Computed values

Task: estimate the ωB97M-V//ωB97X-D3(BJ) result for the gas-phase dissociation NEtMe⁺ (rearranged) → MeN=CH2 + CH3⁺ (parent molecule: ethylmethylaminyl radical) (remark: not checked against measurements).
Answer: dissociation energy at 0 K 5.58 eV

Task: estimate the PBE0-D3(BJ)//ωB97X-D3(BJ) result for gaseous IrI3⁻ (doublet, anion of: iridium triiodide) (remark: a ground state's spin is unsure).
Answer: E<sub>elec</sub>(S = 3/2) − E<sub>elec</sub>(S = 1/2) 0.04 eV

Q: What does r²SCAN on PBEsol geometries give for random substitution of nitrogen by hydrogen in hafnium nitride (HfN) in No. 225 (c = 5.8/100 per lattice site, or 12% relative to N sites only)?
A: The rough proportion of the projected density of states (PDOS) at the Fermi energy due to hafnium is 84 %, the rough proportion of the projected density of states (PDOS) at the Fermi energy due to nitrogen is 16 % and the rough proportion of the projected density of states (PDOS) at the Fermi energy due to hydrogen is 0.0 %.

Q: What does ωB97M-V//r²SCAN+rVV10 give for the reaction Ga* + 3 F* + 2 Al(CH3)3(g) → Ga vacancy + GaF(CH3)2(g) + 2 AlF(CH3)2(g) at a top Ga atom (originally bonded to 5 F) on amorphous GaF<sub>3</sub> (lateral cell area of 1.39 nm²) (remark: r2SCAN+rVV10 missed its lab check on which materials etch; one site of one small amorphous model)?
A: The overall reaction energy, normalized per atom removed is 0.23 eV.